Computed values

We ran DFT-PBEsol on orthorhombic dinickel silicide (-2.25% (100) biaxial strain) and found that its theoretical bandgap energy is 0.00 eV. Measurements on unstrained Ni2Si (Pnma) find a band gap of 0 eV (metallic, no gap).
We ran vdW-DF2 on intermetallic TiPdNiAl in P-6m2 ((10-10) in-plane biaxial strain of +2%, no out-of-plane cell relaxation) and found that its theoretical bandgap energy is 0.00 eV.
When cesium hexafluorotantalate in R-3 is calculated with DD-r2SCANH, the theoretical bandgap energy is 12.99 eV.
When intermetallic AgAu5Cu in Imm2 is calculated with DFT-HSE06, the theoretical bandgap energy is 0.00 eV.